First-principles data

Task: estimate the transition-state theory on HSE06-D3(BJ)//r2SCAN+rVV10 result for the reaction O-SiH(NMe2)2* → O-SiH2(NMe2)* + MeN=CH2 (β-hydride elimination; following O-H* + SiH(NMe2)3 → O-SiH(NMe2)2* + HNMe2; the grafted Si is bonded to one O of the surface) on α-cristobalite SiO2(101) with 4.9 single silanols per nm² (1.63 nm² cell) (remark: not checked against measurements; a lower path may exist).
Answer: common logarithm of the reaction rate constant over the barrier (s⁻¹) at T = 100 °C -28.3, common logarithm of the reaction rate constant over the barrier (s⁻¹) at T = 200 °C -19.7, common logarithm of the reaction rate constant over the barrier (s⁻¹) at T = 300 °C -14.1 and common logarithm of the reaction rate constant over the barrier (s⁻¹) at T = 400 °C -10.2

Q: What does transition-state theory on HSE06-D3(BJ)//r2SCAN+rVV10 give for the reaction Ge (adatom) + Si (top layer) → Ge (top layer) + Si (adatom) (an adatom's exchange into the top layer) on 2×1-reconstructed clean Si(001) surface at −3.0% biaxial in-plane strain (lateral cell area of 2.22 nm²) (remark: not checked against measurements; a spin crossing wasn't calculated; a structure isn't fully relaxed; its electronic state is in doubt)?
A: The common logarithm of the reaction rate constant over the barrier (s⁻¹) at T = 400 °C is 2.6, the common logarithm of the reaction rate constant over the barrier (s⁻¹) at T = 600 °C is 5.0, the common logarithm of the reaction rate constant over the barrier (s⁻¹) at T = 800 °C is 6.5 and the common logarithm of the reaction rate constant over the barrier (s⁻¹) at T = 1000 °C is 7.6.

Task: estimate the transition-state theory on rev-vdW-DF2//r2SCAN+rVV10 result for the reaction Si3H8(g) → SiH(SiH3)2* + H* (dissociative adsorption) at neighbouring atoms of two dimers in one row (bare Si and bare Si) on clean Si(001) 2×1 (lateral cell area of 2.36 nm²) (remark: r2SCAN+rVV10 missed its lab check on barriers; a barrierless path may exist; a state with two lone dangling bonds may have a lower, spin-polarized form).
Answer: log10 of the rate constant in s⁻¹ from the adsorbed state at 800 °C 10.9 and log10 of the rate constant in s⁻¹ from the adsorbed state at 1000 °C 11.2